Calculated properties

## Si–O bond cleavage in SiF3-OSi(OH)F2 (a cluster model of SiO2) by HF together with H3O⁺ in aqueous solution, reactants plus 3 explicit H2O, preformed etchant complex conc. 1 M, associative mechanism
r2SCAN-D4/SMD//B3LYP-D4 results
remark: this method missed its lab check; the change with temperature is unreliable
lg(k/s⁻¹) per bond from Eyring theory at 80 °C and c(preassociated etchant) = 1 mol/L: 5.6